Simulation summary

1. OH-terminated amorphous SiO2 (4.1 OH nm⁻²), band of the symmetric Hf-O stretch of OH bonded to Hf (mixed with the motion of the slab's own bonds; one mode per cell) at the reacting site before the step O-H* + O-Hf(OH)3* → (O)2Hf(OH)2* + H2O (earlier: HfCl4 binds at O-H and loses Cl as HCl, then H2O replaces the grafted group's Cl with OH, releasing HCl (three times)), cell area 1.5 nm²: DFT-PBEsol (remark: one small patch, and a learned potential made the glass) average length of the stretching bonds 1.925 Å